Calculated properties

GdAlO3 perovskite [Pnma], neutral Al vacancy (VAl), Al-rich by r2SCAN meta-GGA → E_form 13.01 eV
L12 ScPd3 [Pm-3m], neutral Sc vacancy (VSc), Sc-rich by r2SCAN meta-GGA → E_form 4.94 eV
B1 Co4 La1 [P6/mmm], neutral B vacancy (VB), B-rich by r2SCAN meta-GGA → E_form 1.81 eV
Cu2ZnSnS4 [I-42m], neutral Cu vacancy, Cu-rich by r2SCAN meta-GGA → E_form 0.62 eV
wurtzite-stannite Cu2HgGeS4 [Pmn21], neutral S vacancy, site 2a at 0 0.34 0.09, S-rich by r2SCAN meta-GGA → E_form 1.59 eV
Al8 Cu4 Pr1 [I4/mmm], neutral Cu vacancy (VCu), Cu-rich by r2SCAN meta-GGA → E_form 1.06 eV
Ca2P2Se6 [P21/c], neutral Se vacancy, site 4e at 0.27 0.7 0.95, Se-rich by r2SCAN meta-GGA → E_form 1.11 eV
pyrochlore La2Ir2O7, neutral La vacancy (VLa), La-rich by r2SCAN meta-GGA → E_form 7.96 eV
Ca1 F5 Fe1 [P21/c], neutral Fe vacancy (VFe), Fe-rich by r²SCAN+U → E_form 12.28 eV
Hf2Al3 [Fdd2], neutral Hf vacancy, Hf-rich by r2SCAN meta-GGA → E_form 3.35 eV
Cd1 Se2 Zn1 [R3m], neutral Cd vacancy (VCd), Cd-rich by r²SCAN+rVV10 → E_form 3.26 eV
BaAl(BO3)F2 [P-62c], neutral B vacancy, B-rich by r2SCAN meta-GGA → E_form 10.28 eV
Ac1 N3 Np1 [R-3c], neutral N vacancy (VN), N-rich by r2SCAN meta-GGA → E_form 2.09 eV
Co1 O14 S2 Te2 Y2 [P-1], neutral Te vacancy (VTe), Te-rich by r²SCAN+U → E_form 6.10 eV
Ba1 Y2 Zn3 [P4/mmm], neutral Zn vacancy (VZn), site 2h at 0.5 0.5 0.21, Zn-rich by r2SCAN meta-GGA → E_form 0.94 eV
Ca2 Cu1 P3 Zn2 [P63/mmc], neutral Cu vacancy (VCu), Cu-rich by r2SCAN meta-GGA → E_form 0.30 eV
N12 O1 P6 Zn4 [I-43m], neutral Zn vacancy (VZn), Zn-rich by r2SCAN meta-GGA → E_form 5.54 eV
Dy2 O2 S1 [P-3m1], neutral Dy vacancy (VDy), Dy-rich by r2SCAN meta-GGA → E_form 12.15 eV
Co1 Ru3 [P-6m2], neutral Ru vacancy (VRu), site 2h at 1/3 2/3 0.25, Ru-rich by r2SCAN meta-GGA → E_form 2.41 eV
Al2 As1 P1 [P-4m2], neutral Al vacancy (VAl), Al-rich by r2SCAN meta-GGA → E_form 4.96 eV
D022 TaAl3 [I4/mmm], neutral Ta vacancy (VTa), Ta-rich by r2SCAN meta-GGA → E_form 2.07 eV
3R-AgRhO2, neutral Rh vacancy (VRh), Rh-rich by r2SCAN meta-GGA → E_form 2.40 eV
ZrSnS3 [Pnma], neutral S vacancy, site 4c at 0.27 0.25 0.22, S-rich by r²SCAN+rVV10 → E_form 2.88 eV
Cu2 O3 Sr1 [Cmmm], neutral Sr vacancy (VSr), Sr-rich by r2SCAN meta-GGA → E_form 7.28 eV